Computed values

r2SCAN+SOC run on Zr3NbN3(010) slab in Cmcm, 9.0 Å thick film finished: γ_surf = 1.61 J/m^2